- Ru5Co (P-3m1), Ni substituting for Co, 16.7% Ni: DFT (PBEsol) density of states within about 0.4 eV of the Fermi level 0.931 states/eV per atom, spin polarisation near the Fermi level -4.65 %, largest spin moment on one atom 1.208 μB
- Mg3Pd2AuGa3 (P-62m, hexagonal), Mg-site In (In_Mg), 1 in every 9 substituted: HSE03 (remark: doubtful) density of states within about 0.4 eV of the Fermi level 0.247 states/eV per atom
- BaMg2AgGe (I4mm, tetragonal), neutral Ge antisite on the Ag site (Ge_Ag), 25 atoms per supercell: TPSS density of states within about 0.4 eV of the Fermi level 0.389 states/eV per atom
- ordered Na2AgI0.5Cl2.5 (C2/m, monoclinic): DFT (PBEsol) formation energy -1.29 eV per atom
- gamma-Nb4N3, Nb-site Na (Na_Nb) (5-fold site), 1 in every 20 substituted: HSE06 hybrid DFT density of states within about 0.4 eV of the Fermi level 0.328 states/eV per atom
- La4PtZn3 (P4/mmm, tetragonal), neutral vacancy on the Pt sublattice (V_Pt), 32 atoms per supercell: SG4 density of states within about 0.4 eV of the Fermi level 0.962 states/eV per atom
- ordered TaW0.5Mo0.5S4 (P3m1, trigonal), neutral S antisite on the W site (S_W), 48 atoms per supercell: DFT (PBEsol) density of states within about 0.4 eV of the Fermi level 0.415 states/eV per atom
- Ga2AlAsTe3 (Cm), (010) surface, 6.1 Å film: HSE03 theoretical smallest direct gap 0.470 eV
- Nb5Te4 (I4/m), (110) surface, 14.5 Å film: HSE06 hybrid DFT theoretical band gap 0.00 eV
- YInV2O8 (I-4m2, tetragonal): DD-r²SCANH theoretical widest gap near the Fermi level 5.158 eV, theoretical gap between filled and empty levels 5.158 eV
- Na2CdSnO4 (P2/m, monoclinic), O-site S (S_O) (next to 1 Cd, 3 Na and 2 Sn), 1 in every 16 substituted: r2SCAN meta-GGA lattice constant a 5.814 Å, lattice constant b 3.264 Å, lattice constant c 5.859 Å, mean distance from the doped site to its 6 nearest neighbours 2.542 Å, change in volume per atom 4.311 %
- Mg2Si (Fm-3m), Cr substituting for Mg, 1 in 32: DFT (PBEsol) net spin moment of the cell 4 μB, largest spin moment on one atom 3.425 μB